First-principles data

Ni2CoIr12 (space group I4/m) / DFT-PBEsol / theoretical band gap: 0.00 eV
FeRbCs2F6 (110) (space group Fm-3m), thickness t = 9.7 Å / DFT-HSE06 / theoretical band gap: 4.90 eV
YGaSe2 (space group R-3m), (11-20) surface, 4.0 Å film / DFT-HSE06 / theoretical band gap: 2.55 eV
AlAg2 (space group C2/c) / vdW-DF2 / theoretical band gap: 0.00 eV
AlYC (110) (space group Cmcm), thickness t = 9.7 Å / DFT-HSE06 / theoretical band gap: 0.00 eV
SnPtSc2, (110)-oriented film, around 9 Å in thickness, indices relative to the ordered structure's axes / DFT-PBEsol / theoretical band gap: 0.00 eV
Zn3AuIr2 (110) (space group P4/mmm), thickness t = 8.7 Å / optPBE-vdW / theoretical band gap: 0.00 eV
MgPt5Zn4 (space group P4/mmm) / r2SCAN+SOC / theoretical band gap: 0.00 eV
TlHgKTe (110) (space group F-43m), thickness t = 11.3 Å / vdW-DF-cx (remark: doubtful: the cells may differ in a second way, such as a distortion that only some of them made, so their differences needn't come from the stated change) / theoretical band gap: 1.22 eV
SnNiPdZr (110) (space group F-43m), thickness t = 9.1 Å / DFT-HSE06 / theoretical band gap: 0.00 eV
VNbTa2O10 (space group Pm) / DFT-HSE06 / theoretical band gap: 3.56 eV
WTaTi (11-20) (space group P3m1), thickness t = 6.8 Å / HSE12s / theoretical band gap: 0.00 eV
Cd2Mg2TeS3 (space group Cm) / DFT-PBEsol / theoretical band gap: 1.09 eV
Ba3Si2GeO9 (space group R-3m) / evGW@r2SCAN / theoretical band gap: 6.20 eV
NiCuMg2Ge2, (010)-oriented film, ~12 Å thick ({001} of the parent tetragonal lattice), outermost Mg replaced by In / HSEsol / theoretical band gap: 0.00 eV
AlTi4SiC2 (11-20) (space group P-6m2), thickness t = 7.6 Å / N12 / theoretical band gap: 0.00 eV
B2PAs (110) (space group I-42d), thickness t = 11.5 Å / PBEsol+D3(BJ) / theoretical band gap: 0.16 eV
PbLiNaK2O4 (space group Cm) / HSE12 / theoretical band gap: 3.09 eV
Mg2STe (11-20) (space group R3m), thickness t = 12.8 Å / DFT-r2SCAN / theoretical band gap: 2.75 eV
Mo3TaTi2 (11-20) (space group P3m1), thickness t = 6.8 Å / DFT-r2SCAN / theoretical band gap: 0.00 eV
In2Al4AsPSb4 (space group Cm) / DFT-HSE06 / theoretical band gap: 0.37 eV
Ag2Te3 (010) (space group Immm), thickness t = 8.7 Å / DFT-HSE06 / theoretical band gap: 0.00 eV
Si8C2Sn3Ge3 (space group C2) / DFT-HSE06 / theoretical band gap: 0.00 eV
Co3RuNb2 (10-10) (space group P63/mmc), thickness t = 12.4 Å / DFT-HSE06 / theoretical band gap: 0.00 eV